Computed values

Calculations on Y$_4$BSe$_3$ in No. 65 with DFT-r2SCAN yield a net moment of 0.00 μB per atom.
With DFT-r2SCAN, we obtain for AlTi$_2$ in No. 140 a net moment of 0.00 μB per atom.
With DFT-HSE06, we obtain for Mn$_2$Zn$_4$K$_2$Si$_4$O$_{15}$ in No. 44 a net moment of 0.00 μB per atom.
With r2SCAN+rVV10, we obtain for NbMg$_2$N$_3$ in No. 15 a net moment of 0.00 μB per atom.
Calculations on ZrSiSb in No. 129 with DFT-r2SCAN yield a net moment of 0.00 μB per atom.
With DFT-r2SCAN, we obtain for Cd$_2$P$_2$O$_7$ in No. 15 a net moment of 0.00 μB per atom.
With DFT-r2SCAN, we obtain for FeMnGe in No. 164 a net moment of 0.56 μB per atom.
With r2SCAN+U, we obtain for Fe$_2$Sr$_3$O$_5$ in No. 71 a net moment of 0.00 μB per atom.
With DFT-r2SCAN, we obtain for Ag$_2$Gd in No. 139 a net moment of 0.00 μB per atom.
Calculations on NbGdCaBaO$_6$ in No. 16 with DFT-r2SCAN (remark: the magnetic order is undecided) yield a net moment of 0.70 μB per atom.
With DFT-r2SCAN, we obtain for Zn$_2$Ca$_3$P$_4$ in No. 12 a net moment of 0.00 μB per atom.
With DFT-r2SCAN, we obtain for SmIrIn in P-62m (remark: 4f moments left out) a net moment of 0.00 μB per atom.
With r2SCAN+U, we obtain for Li$_6$Ni$_9$P$_8$O$_{32}$ in No. 2 (remark: the magnetic order is undecided) a net moment of 0.04 μB per atom.
Calculations on YSb15O24 in Pm with DFT-r2SCAN yield a net moment of 0.00 μB per atom.
Calculations on Zn$_3$Ag$_2$Ca in No. 191 with DFT-r2SCAN yield a net moment of 0.00 μB per atom.
Calculations on monoclinic MnGeO$_3$ with r2SCAN+U yield a net moment of 0.00 μB per atom.
Calculations on In$_2$GeTe in No. 166 with r2SCAN+rVV10 yield a net moment of 0.00 μB per atom.
With r2SCAN+rVV10, we obtain for CuN3 in I41/amd a net moment of 0.00 μB per atom.
Calculations on Zr$_3$Te in No. 82 with r2SCAN+rVV10 yield a net moment of 0.00 μB per atom.
Calculations on ZnNi$_2$La$_2$ in No. 71 with BEEF-vdW yield a net moment of 0.00 μB per atom.
Calculations on RbTlSe3 in Cmc21 with r2SCAN+rVV10 yield a net moment of 0.00 μB per atom.
With DFT-r2SCAN, we obtain for 4H-SnS$_2$ a net moment of 0.00 μB per atom.
With r2SCAN+rVV10, we obtain for CdSbO$_2$F in No. 14 a net moment of 0.00 μB per atom.
With r2SCAN+rVV10, we obtain for Ga$_4$GeSb$_2$Se in No. 121 a net moment of 0.00 μB per atom.